Simulation summary

When Na at an interstitial site complexed with Pt at a substitutional site in diamond cubic Si (charge 0, spin 1/2, about C1 symmetry, nucleus: Si with 4 Si at 2.35 to 2.50 Å and 1 Na at 2.74 Å, 3.89 Å from the atom with the most spin) is calculated with PBEsol on HSE06 geometries (remark: the ground state is unsure; the isotropic part lacks core polarization), the ²⁹Si isotropic hyperfine coupling constant is -20.2 MHz and the A$_{dip}$(²⁹Si) (A∥ = A$_{iso}$ + 2A_dip) is -2.94 MHz.
When Ag substituting for Mg in B1 MgO (charge 0, spin 1/2, about D4h symmetry, nucleus: Mg with 6 O at 2.09 to 2.13 Å, 2.99 Å from the atom with the most spin, mean of 8 alike) is calculated with r2SCAN on HSE06 geometries (remark: the isotropic part lacks core polarization), the ²⁵Mg Fermi contact term a$_{iso}$ is 0.63 MHz and the ²⁵Mg axial hyperfine parameter b (A∥ = a + 2b) is -0.10 MHz.
We ran ωB97M-V//r2SCAN+rVV10 on N$_2$ adsorbed on Ge(100)-(2×1) with one OH and one H per dimer, all OH on the same side of the row (molecularly adsorbed at 0.78 per nm²) (remark: not checked against measurements) and found that its adsorption energy (negative if bound) is -0.14 eV.
When the reaction Ru(cymene)(tmm)* → Ru(cyclo[C(C(CH3)2)CHCHC(CH3)CHCH])(tmm)* + H* on Ru(0001) precovered with 7.5 CO per nm² (1.59 nm² cell, cymene: p-cymene, tmm: trimethylenemethane) is calculated with harmonic transition-state theory on rev-vdW-DF2 (remark: this method missed its lab check on clean surfaces' barriers; the barrier may be far too high, as the path may not begin at the reactant's lowest pose; any barrier to entering the layer is left out; may be too fast, as any rise to the separated fragments isn't counted), the decadic logarithm of the reactive sticking coefficient at 300 °C in the absence of blocking by the layer is 0.0.
We ran TASK on substitutional Se replacing the dangling-bond N of the Ga3 back-bonded site near the Al$_2$SiO$_5$–GaN(0001) interface (Al$_2$SiO$_5$/GaN interface 2, nitrogen-polar (000$\bar{1}$) orientation of the GaN, 1.2 Å into the GaN) (remark: one site in one model; a metastable level in HSE06; includes a wider rearrangement of the stack; the carrier is trapped on other atoms nearby; the same calculation in HSE06 missed its lab check) and found that its Fermi level position above the GaN VBM where the stable charge state changes between +1 and 0 is 0.22 eV.
We ran r2SCAN+rVV10 on the Ir(100) surface carrying 3.4 adsorbed nitrogen atoms per nm², with no termination before adsorption (surface area of 1.18 nm² per cell) (remark: a rebuilt layer, which a real surface needn't reach) and found that its mean Bader charge of added N bonded to 3 Ir is -0.82 e and its r(N-Ir), average bond length for added N atoms bonded to 3 Ir is 1.929 Å.
We ran RPBE on a near-interface Si dangling bond with three O back-bonds at SiO$_2$/Si-strained Si$_{0.5}$Ge$_{0.5}$(001) (3.6 Å into the amorphous SiO2 from interface 2, total charge 0, reaction: Si• + HF → Si-F + H) (remark: one path at one site in one model; not checked against measurements) and found that its reaction energy ΔE$_r$ with non-interacting reactants and non-interacting products is -0.68 eV.
We ran r2SCAN with HSE06 band edges on Pt substituting for Y in rhombohedral FOY (remark: a further charge may be stable; the carriers may be the host's own; a charge may not be stable) and found that its highest stable charge state is 3 e.